## methylated amorphous SiO2 (a model of SiOCH), with 2.8 Si-CH3 and 1.4 OH per nm², reaction O-H* + Si2H6 → O-SiH2(SiH3)* + H2, 1.45 nm² cell
r2SCAN+rVV10 results
remark: one patch of a glass that a learned potential made; the slab may have a lower form
length of the new Si-O bond in the product: 1.65 Å

## H/Si(110) at a coverage of one H on every top-layer Si atom, etch step (*Si)(*SiH)2Si(OH) + H2O(g) + H2O(g) → (*Si)(*SiH)Si(OH)2 + *SiH2 + H2O(g) (H2O breaking the Si-Si chain bond, with a second H2O as the proton's relay), 1.25 nm² cell
r2SCAN+rVV10 results
length of the new Si-O bond in the product: 1.67 Å
length of the new Si-H bond in the product: 1.50 Å

## amorphous Si3N4 with 4.3 NH2 and 4.3 NH per nm², etch step (*N)2Si(OH)2 + H2O(g) → (*N)Si(OH)3 + *NH (H2O breaking the Si-N back bond; once the site has reacted with 1 H2O), at the Si that starts bonded to O at 1.63, O at 1.66, N at 1.75 and N at 1.79 Å, whose 1.75 Å bond breaks, 1.16 nm² cell
r2SCAN+rVV10 results
remark: its edge-sharing tetrahedra may be unusually reactive; one patch of a glass that a learned potential made; one site of one small amorphous model; the surface is metastable, as it has a lower form
length of the new Si-O bond in the product: 1.68 Å
length of the new N-H bond in the product: 1.03 Å

## hydroxylated α-Al2O3(0001) with 15.3 bridging OH/nm², reaction O-H* + SiMe2(NMe2)2 → O-SiMe2(NMe2)* + HNMe2 (first ligand exchange), 1.37 nm² cell
r2SCAN+rVV10 results
length of the new Si-O bond in the product: 1.64 Å

## amorphous HfO2 with 6.7 OH/nm², reaction APTES → Si(OEt)2(C3H8N)* + OEt* (with further changes of bonds; APTES = (3-aminopropyl)triethoxysilane), 1.19 nm² cell
r2SCAN+rVV10 results
remark: one patch of a glass that a learned potential made; other bonds change too
length of the new Si-O bond in the product: 1.62 Å
length of the new O-Hf bond in the product: 2.28 Å

## hydroxylated anatase-phase TiO2 (001), terminal OH site density 4.7 per nm², reaction O-H* + SiMe3(NMe2) → O-SiMe3* + HNMe2 (first ligand exchange), 1.28 nm² cell
r2SCAN+rVV10 results
length of the new Si-O bond in the product: 1.69 Å

## Cu2O(100) with 5.6 bridging OH per nm² (a model of copper's native oxide), reaction SiMe3(NMe2) → SiMe3* + NMe2* (with further changes of bonds; SiMe3(NMe2) = (dimethylamino)trimethylsilane), 1.43 nm² cell
r2SCAN+rVV10 results
remark: other bonds change too
length of the new Si-O bond in the product: 1.64 Å
length of the new N-Cu bond in the product: 1.91 Å

## OH-covered wurtzite ZnO(0001) with 5.6 bridging OH groups per nm², reaction O-H* + SiH3(NiPr2) → O-SiH3* + HNiPr2 (first ligand exchange), 1.08 nm² cell
r2SCAN+rVV10 results
remark: the polar slab has an unscreened field
length of the new Si-O bond in the product: 1.61 Å

## bare rutile SnO2(110), reaction SiMe3(NMe2) → SiMe3* + NMe2* (dissociative adsorption), 1.29 nm² cell
r2SCAN+rVV10 results
remark: charge probably enters the slab's conduction band, so it's sensitive to the k-mesh and method; sensitive to the slab's thickness; the path was followed in a higher electronic state
length of the new Si-O bond in the product: 1.69 Å
length of the new N-Sn bond in the product: 2.26 Å

## Si0.5Ge0.5(100) 2×1 with a single H bonded to each dimer atom, etch step (*Ge)2(*GeH)SiH + H2O2(g) → (*Ge)2SiH(OH) + *GeH(OH) (H2O2 breaking the Si-Ge dimer bond), at a site where one Si atom starts bonded to H at 1.49, Ge at 2.38, Ge at 2.39, Ge at 2.44 Å, 1.22 nm² cell
r2SCAN+rVV10 results
remark: one random arrangement of the alloy
length of the new Si-O bond in the product: 1.62 Å
length of the new Ge-O bond in the product: 1.83 Å